rhodium aluminide (Pm$\bar{3}$m, #221), substitutional lithium on the aluminum site, chemical potentials bounded by the elemental phases or spontaneous vacancy formation, competing compounds not considered by optB86b-vdW on r2SCAN geometries (remark: not checked against measurements; may not be converged with the cell's size) => solution energy of Li under Rh-rich conditions, relative to bulk Li -1.61 eV, solution energy of Li under Al-rich conditions, relative to bulk Li 0.12 eV